DFT results

solid MnSn(C12H26N2)(C5H5)(CO)2 (C12H26N2 has SMILES CC([N-]C(C)(C)C)C(C)[N-]C(C)(C)C), molecular crystal, space group P21/c, 4 formula units per primitive cell, an ordered model of a disordered crystal
functional: rev-vdW-DF2
density: 1.611 g/cm³
lattice repeat distance along the unique axis: 17.808 Å

monoclinic HfO2 (space group P21/c), Ca on Hf's site next to W on Hf's site, charge +1, spin 1/2, about C1 symmetry, nucleus: Hf with 7 O at 2.04 to 2.20 Å, 2.09 Å from the atom with the most spin
functional: HSE06
remark: this charge is never the stable one
spin-up minus spin-down electron count in the atom's Voronoi cell: -0.017 electrons
s-projected spin magnetization within the atom's PAW sphere: -0.001 electrons
PAW-sphere p spin population of the atom: -0.001 electrons
d-projected spin magnetization within the atom's PAW sphere: -0.018 electrons

S_Si–H complex near the Si(001)/Si3N4 interface, 3.3 Å into the Si from interface 1
functional: HSE06
remark: one site in one model; not checked against measurements
hydrogen binding energy (positive when bound, relative to the free atom) for a charge-conserving reaction at q = +2: 1.05 eV
hydrogen binding energy (positive when bound, relative to the free atom) for a charge-conserving reaction at q = +1: 2.73 eV
BE relative to gas-phase atomic H (E_F − E_V = 0 in Si, positive = favorable binding): 1.79 eV
binding energy relative to an isolated H atom with the Fermi level at Si midgap (positive = bound): 2.35 eV

diamond(111) bearing one H atom on each of its top C atoms, etch step (*C)3CH + H2O(g) → (*C)2CH(OH) + *CH (H2O breaking the C-C back bond), 0.88 nm² cell
functional: r2SCAN+rVV10
remark: charges from the smooth valence density
total Bader charge of the gas-derived atoms at the transition state: -0.51 e
combined Bader charge of the atoms originally in the gas phase, with the products still adsorbed: -0.57 e

Pt(111), with a quarter layer of O in fcc hollows (2×2), etch step *Pt + *OH + HCl(g) → *Pt-Cl + H2O(g) (HCl turning OH into H2O; once the site has reacted with 1 HCl), 1.07 nm² cell
functional: r2SCAN+rVV10
remark: not checked against measurements; its electronic state is in doubt; no saddle was found; the barrier from the intact adsorbed state is unknown
overall activation energy with desorption included, taken as the largest climb from any state to a later one: 0.89 eV

reaction Co(tmeda)Cl2* → Co(tmeda)Cl* + Cl* on Si-terminated CoSi2(111) precovered with 6.1 Co per nm², 1.49 nm² cell, tmeda: tetramethylethylenediamine
functional: harmonic transition-state theory on r2SCAN+rVV10//rev-vdW-DF2
remark: the same calculation in rev-vdW-DF2 missed its lab check on clean surfaces' barriers; an adsorbed state may be short-lived; the saddle has no imaginary mode on a rigid slab; may be too fast, as any rise to the separated fragments isn't counted
log10 k_fwd (s⁻¹) at 200 °C: 12.5
log10 k_fwd (s⁻¹) at 300 °C: 12.5
log10 k_fwd (s⁻¹) at 400 °C: 12.5

amorphous In-Zn oxide (In:Zn = 1:1), 14 O atoms (those within 4 Å of the defect) at an O vacancy holding one H (charge -1; as H on metal; the missing O was bonded to 1 In and 3 Zn; nearest metals Zn at 2.2 Å, Zn at 2.2 Å, Zn at 2.2 Å, In at 2.3 Å and Zn at 2.7 Å)
functional: r²SCAN
remark: not checked against measurements; a learned potential made the glass; it may ionize in a larger cell; metals trap two of the electrons, and in HSE06 such forms are almost never as stable as charge +1; without the cell's charged background, about 0.2 eV higher per unit of positive charge
average initial-state O 1s BE shift vs. the same atoms in the defect-free cell: 0.10 eV

H2/fluorinated rutile-SnO2(110) (F_t 4.7 nm⁻², F_br 4.7 nm⁻²), coverage 0.78 per nm², intact
functional: r2SCAN+rVV10
Bader net charge on the adsorbed molecule or its fragments: 0.01 e
E_vac(after adsorption) − E_vac(before adsorption): -0.03 eV

m-Hf0.5Zr0.5O2 (-111) slab in vacuum (P21/c, 6 cation layers), Hf and Zr in alternate planes, bare, doped with 1 Be for Hf and 1 O vacancy per 44 Å² cell, dopants in the second cation layer
functional: one-shot HSE06 on r2SCAN+rVV10 orbitals and geometries
remark: not checked against measurements; includes a move of the O vacancy to the surface
energy of solution per Be ion, wurtzite BeO taken up, monoclinic HfO2 given off: 2.498 eV per Be

hexagonal molybdenum ditelluride, Al interstitial
functional: r2SCAN+rVV10 with HSE06 band edges
remark: a lower state may be missing; a further charge may be stable
lowest stable charge state q: -1 e

unmodified RuAl (110) surface, ordered monolayer of the carboxylic acid C12H25NO2 (R-COOH → RCOO* + ½ H2, R = 11-aminoundecyl), 5.32 molecules per nm², 2 per cell
functional: rev-vdW-DF2
remark: this kind of calculation missed its lab check; r2SCAN+rVV10's magnetism here may be an artefact
height of the monolayer's topmost atom above that of the uncoated surface, excluding hydrogen atoms: 16.5 Å

a-InZnO (In:Zn = 1:5), In atom (bonded to 6 O; to 5 O without the defect; 2.63 Å from the defect) at interstitial H (charge -1; as a hydroxyl; nearest metals Zn at 2.3 Å, Zn at 2.3 Å, Zn at 2.6 Å, In at 2.6 Å and In at 2.6 Å)
functional: HSE06 on r2SCAN geometries
remark: such values missed their lab check, which had only other elements; a learned potential made the glass; metals trap two of the electrons, and in HSE06 such forms are almost never as stable as charge +1
¹¹⁵In quadrupolar coupling constant C_Q: 125 MHz